Formula  Space group  System  Theory  Remark  Result
Mg3RhAl3Si2  P31m  neutral Rh-on-Si antisite, 54-atom cell  HSEsol  doubtful  average DOS within approximately ±0.4 eV of the Fermi level 0.265 states/eV per atom
MgV2HfO6  R3  neutral O vacancy (site 1 of 2), 40-atom cell  r²SCAN+D3(BJ)-ATM  -  total magnetic moment per cell 16 μB; maximum spin magnetic moment on a single atom 1.750 μB
trigonal HfTaSe3Te  P3m1  neutral Ta-on-Hf antisite, 24-atom supercell  HSE06+D3(BJ)  -  average DOS within approximately ±0.4 eV of the Fermi level 0.380 states/eV per atom
triclinic In2Sb2Se3Te3  P1  two-dimensional structure, thickness of 2 layers  r²SCAN+D3(BJ)  doubtful  work function φ 5.41 eV